Task: estimate the PBE0 result for the (100) surface of Y2ScInN4 (I4/mmm) (7.2 Å film).
Answer: computed energy band gap 1.78 eV